Computed values

According to RPBE ΔSCF on r²SCAN+rVV10 geometries, a C atom (bonded to 3 H and C) of intact adsorbed (1,3-cyclohexadiene)(methylcyclopentadienyl)iridium on clean Ir(111) surface (coverage 0.98 per nm²) (remark: its lab check passed, but had no case like this; partly dissociated, with a bond stretched by over 18%) has a C 1s binding energy (referenced to the Fermi level, calibrated to one measured line) of 284.63 eV.
According to r²SCAN ΔSCF on r²SCAN+rVV10 geometries, a C atom (in C8H13Pt; bonded to H, 2 C and Pt; one of 4 alike) of the adsorbed product of the step Pt(MeCp)Me3 → Pt(MeCp)Me2* + Me* on Ru(0001)-(2×2) with 0.25 ML of O in hcp sites (coverage 0.99 per nm²) (remark: its lab check passed, but had no case like this; the product may have lower forms) has a C 1s binding energy (referenced to the Fermi level, calibrated to one measured line) of 284.41 eV.
According to r²SCAN ΔSCF on r²SCAN+rVV10 geometries, a C atom (in C2H5F4W; bonded to 2 H, C and W) of the adsorbed product of the step O-WF5* + BEt3 → O-WEtF4* + BEt2F (earlier: WF6 binds at O-H and loses F as HF) on hydroxylated α-cristobalite SiO₂(101) (single silanols, 4.9 OH/nm²) (coverage 0.61 per nm²) (remark: its lab check passed, but had no case like this; the product may have lower forms) has a binding energy Eb of the carbon 1s level with respect to the vacuum level of the surface without adsorbates (calibrated to one measured line) of 290.00 eV.
At the PBEsol ΔSCF on r²SCAN+rVV10 geometries level, a C atom (bonded to 2 H, C and N; one of 2 alike) of intact adsorbed trimethyl(pyrrolidino)silane on OH-terminated amorphous Al₂O₃ (7.2 OH nm⁻²) (coverage 0.90 per nm²) (remark: its lab check passed, but had no case like this; one small patch, and a learned potential made the glass; the surface is metastable, as it has a lower form; a bond of the surface opens) shows a binding energy Eb of the carbon 1s level with respect to the vacuum level of the surface without adsorbates (calibrated to one measured line) of 291.06 eV.